Computed values

At the r2SCAN level, Al_Ru substitution at the Σ3 (112)[1-10] STGB in CsCl-type RuAl (2.29 solute atoms per nm²) (remark: the solute changed the boundary's structure) shows a min. Al-Ru interatomic distance, d_min of 2.50 Å, a closest Al-Al approach of 2.64 Å, a QTAIM (Bader) atomic charge of the Al solute of 1.32 e and an expansion normal to the boundary relative to the clean boundary of 0.01 Å.

At the r2SCAN level, Al at the symmetric tilt GB in hcp Ru with boundary plane (11-22) and tilt axis [1-100] (substituting for Ru, 4.23 solute atoms per nm²) shows a min. Al-Ru interatomic distance, d_min of 2.62 Å, a QTAIM (Bader) atomic charge of the Al solute of 2.01 e and an expansion normal to the boundary relative to the clean boundary of 0.00 Å.